Relaxed structures from a DFT study of the reaction AlCl2* → AlCl* + Cl* (decomposition of an adsorbed fragment; the group's Cl moves to a surface Ge atom that is bonded to its site, and its Al atom bonds to a surface Ge atom that is two bonds from its site) at neighbouring atoms of two dimers in one row (Ge-AlCl2 and Ge-Cl) on otherwise clean Ge(001)-2×1

They can include metastable forms and reference structures, such as a clean host or a free molecule. Learned potentials proposed many of the starting structures, and made any amorphous part.

A slab (AlCl3Ge112H34), relaxed in r2SCAN+rVV10 with the first 64 atoms held:
150
Lattice="16.001 0 0 0 16.001 0 0 0 25" pbc="T T F"
H 2 0.829 6
H 6 0.829 6
H 10.001 0.829 6
H 14.001 0.829 6
H 2 3.171 6
H 6 3.171 6
H 10.001 3.171 6
H 14.001 3.171 6
H 2 4.829 6
H 6 4.829 6
H 10.001 4.829 6
H 14.001 4.829 6
H 2 7.171 6
H 6 7.171 6
H 10.001 7.171 6
H 14.001 7.171 6
H 2 8.83 6
H 6 8.83 6
H 10.001 8.83 6
H 14.001 8.83 6
H 2 11.172 6
H 6 11.172 6
H 10.001 11.172 6
H 14.001 11.172 6
H 2 12.83 6
H 6 12.83 6
H 10.001 12.83 6
H 14.001 12.83 6
H 2 15.172 6
H 6 15.172 6
H 10.001 15.172 6
H 14.001 15.172 6
Ge 2 2 7
Ge 6 2 7
Ge 10.001 2 7
Ge 14.001 2 7
Ge 2 6 7
Ge 6 6 7
Ge 10.001 6 7
Ge 14.001 6 7
Ge 2 10.001 7
Ge 6 10.001 7
Ge 10.001 10.001 7
Ge 14.001 10.001 7
Ge 2 14.001 7
Ge 6 14.001 7
Ge 10.001 14.001 7
Ge 14.001 14.001 7
Ge 0 2 8.414
Ge 4 2 8.414
Ge 8.001 2 8.414
Ge 12.001 2 8.414
Ge 0 6 8.414
Ge 4 6 8.414
Ge 8.001 6 8.414
Ge 12.001 6 8.414
Ge 0 10.001 8.414
Ge 4 10.001 8.414
Ge 8.001 10.001 8.414
Ge 12.001 10.001 8.414
Ge 0 14.001 8.414
Ge 4 14.001 8.414
Ge 8.001 14.001 8.414
Ge 12.001 14.001 8.414
Ge 4.02 0.004 9.835
Ge 7.961 0.002 9.832
Ge 12.018 0.005 9.831
Ge 15.939 0.001 9.823
Ge 4.044 3.996 9.814
Ge 7.972 3.998 9.812
Ge 12.053 3.989 9.818
Ge 15.979 3.997 9.828
Ge 4.019 8.004 9.823
Ge 7.96 8.003 9.823
Ge 12.042 8.01 9.804
Ge 15.959 8.002 9.817
Ge 4.051 11.998 9.825
Ge 7.975 11.999 9.821
Ge 12.035 11.997 9.838
Ge 15.972 12.002 9.833
Ge 2.024 3.999 11.147
Ge 10.009 3.97 11.12
Ge 10.013 8.027 11.116
Ge 1.968 15.997 11.149
Ge 9.984 0.012 11.176
Ge 1.98 7.998 11.152
Ge 2.022 11.998 11.15
Ge 9.992 11.988 11.17
Ge 5.996 0.011 11.338
Ge 13.978 0 11.334
Ge 6.009 3.998 11.304
Ge 14.017 3.982 11.331
Ge 5.983 8.006 11.316
Ge 13.996 8.008 11.309
Ge 6.023 11.993 11.329
Ge 14.007 12.01 11.343
Ge 10.104 6.001 12.407
Ge 1.987 1.998 12.535
Ge 2.023 5.997 12.542
Ge 2 9.998 12.542
Ge 1.998 13.997 12.543
Ge 10.034 14.002 12.531
Ge 9.999 2.014 12.573
Ge 9.987 9.98 12.551
Ge 5.994 5.997 12.746
Ge 5.981 2.02 12.804
Ge 13.971 1.993 12.813
Ge 14.049 6.002 12.752
Ge 5.984 9.99 12.803
Ge 14.015 9.996 12.785
Ge 5.977 14.003 12.781
Ge 13.982 14.01 12.811
Ge 8.189 6.02 13.857
Ge 11.939 5.968 14.014
Ge 0.07 1.861 14.131
Ge 11.866 1.921 14.149
Ge 3.893 2.134 14.137
Ge 3.936 5.863 14.141
Ge 0.104 6.127 14.129
Ge 0.09 9.861 14.142
Ge 8.087 9.94 14.13
Ge 11.903 10.022 14.079
Ge 3.905 10.127 14.144
Ge 3.908 13.864 14.145
Ge 8.09 14 14.074
Ge 0.079 14.127 14.132
Ge 11.881 14.102 14.142
Ge 8.064 2.111 14.18
Ge 0.98 3.989 14.908
Ge 3.026 7.988 14.929
Ge 0.983 11.998 14.921
Ge 3.009 15.998 14.92
Ge 9.087 0.036 15.001
Ge 11.245 7.962 15.245
Ge 11.293 4.012 15.313
Ge 8.809 11.988 15.305
Ge 11.312 12.033 15.342
Ge 8.794 4.144 15.417
Ge 8.746 7.916 15.41
Ge 11.467 0.006 15.746
Ge 0.619 15.996 15.746
Ge 3.368 4 15.757
Ge 0.626 7.989 15.761
Ge 3.376 11.995 15.764
Al 7.824 6.027 16.703
H 11.83 4.09 16.751
H 11.771 11.986 16.805
Cl 12.055 7.898 17.282
Cl 8.01 12.044 17.34
Cl 5.888 6.087 17.532

A slab (AlCl3Ge112H32), relaxed in r2SCAN+rVV10 with the first 64 atoms held:
148
Lattice="16.001 0 0 0 16.001 0 0 0 25" pbc="T T F"
H 2 0.829 6
H 6 0.829 6
H 10.001 0.829 6
H 14.001 0.829 6
H 2 3.171 6
H 6 3.171 6
H 10.001 3.171 6
H 14.001 3.171 6
H 2 4.829 6
H 6 4.829 6
H 10.001 4.829 6
H 14.001 4.829 6
H 2 7.171 6
H 6 7.171 6
H 10.001 7.171 6
H 14.001 7.171 6
H 2 8.83 6
H 6 8.83 6
H 10.001 8.83 6
H 14.001 8.83 6
H 2 11.172 6
H 6 11.172 6
H 10.001 11.172 6
H 14.001 11.172 6
H 2 12.83 6
H 6 12.83 6
H 10.001 12.83 6
H 14.001 12.83 6
H 2 15.172 6
H 6 15.172 6
H 10.001 15.172 6
H 14.001 15.172 6
Ge 2 2 7
Ge 6 2 7
Ge 10.001 2 7
Ge 14.001 2 7
Ge 2 6 7
Ge 6 6 7
Ge 10.001 6 7
Ge 14.001 6 7
Ge 2 10.001 7
Ge 6 10.001 7
Ge 10.001 10.001 7
Ge 14.001 10.001 7
Ge 2 14.001 7
Ge 6 14.001 7
Ge 10.001 14.001 7
Ge 14.001 14.001 7
Ge 0 2 8.414
Ge 4 2 8.414
Ge 8.001 2 8.414
Ge 12.001 2 8.414
Ge 0 6 8.414
Ge 4 6 8.414
Ge 8.001 6 8.414
Ge 12.001 6 8.414
Ge 0 10.001 8.414
Ge 4 10.001 8.414
Ge 8.001 10.001 8.414
Ge 12.001 10.001 8.414
Ge 0 14.001 8.414
Ge 4 14.001 8.414
Ge 8.001 14.001 8.414
Ge 12.001 14.001 8.414
Ge 4.02 0.004 9.833
Ge 7.964 0.002 9.836
Ge 12.015 0.005 9.835
Ge 15.942 0 9.821
Ge 4.044 3.996 9.814
Ge 7.97 3.998 9.813
Ge 12.053 3.987 9.82
Ge 15.98 3.997 9.827
Ge 4.017 8.004 9.821
Ge 7.958 8.004 9.823
Ge 12.041 8.011 9.805
Ge 15.961 8.002 9.816
Ge 4.051 11.998 9.826
Ge 7.974 11.999 9.822
Ge 12.036 11.997 9.838
Ge 15.973 12.002 9.832
Ge 2.023 4.001 11.147
Ge 10.008 3.969 11.123
Ge 10.013 8.028 11.118
Ge 2.022 11.999 11.15
Ge 1.969 15.999 11.148
Ge 9.988 0.011 11.192
Ge 1.98 7.998 11.152
Ge 9.993 11.985 11.169
Ge 5.993 0.011 11.336
Ge 13.979 0 11.331
Ge 6.007 3.998 11.306
Ge 14.018 3.983 11.33
Ge 5.978 8.007 11.313
Ge 13.996 8.007 11.306
Ge 6.022 11.992 11.331
Ge 14.009 12.008 11.341
Ge 10.097 5.997 12.408
Ge 1.986 2 12.534
Ge 2.022 5.998 12.543
Ge 1.999 9.999 12.542
Ge 1.998 13.999 12.541
Ge 10.022 13.986 12.544
Ge 9.988 2.026 12.593
Ge 9.977 9.985 12.555
Ge 5.989 6 12.744
Ge 5.976 2.018 12.803
Ge 13.98 1.993 12.809
Ge 14.051 6.003 12.751
Ge 5.981 9.987 12.804
Ge 14.018 9.994 12.783
Ge 5.974 14.005 12.78
Ge 13.989 14.008 12.807
Ge 8.181 6.034 13.858
Ge 11.944 5.962 14.014
Ge 0.074 1.86 14.131
Ge 3.889 2.131 14.135
Ge 3.934 5.861 14.142
Ge 0.103 6.127 14.129
Ge 0.09 9.858 14.141
Ge 8.078 9.941 14.137
Ge 11.909 10.028 14.076
Ge 3.903 10.124 14.143
Ge 3.906 13.862 14.144
Ge 8.077 13.999 14.087
Ge 0.081 14.126 14.131
Ge 11.895 14.098 14.141
Ge 11.884 1.917 14.151
Ge 8.044 2.117 14.201
Ge 0.977 3.989 14.91
Ge 3.024 7.985 14.931
Ge 0.981 11.996 14.92
Ge 3.007 15.995 14.919
Ge 9.082 0.04 14.99
Ge 11.249 7.963 15.232
Ge 11.302 4.009 15.333
Ge 8.81 11.986 15.31
Ge 8.793 4.155 15.418
Ge 8.749 7.921 15.415
Ge 11.33 12.032 15.374
Ge 11.462 0.003 15.728
Ge 0.617 15.994 15.747
Ge 3.367 3.997 15.758
Ge 0.625 7.987 15.762
Ge 3.375 11.993 15.764
Al 7.814 6.032 16.703
Cl 12.075 7.902 17.263
Cl 7.991 12.033 17.339
Cl 5.879 6.11 17.532
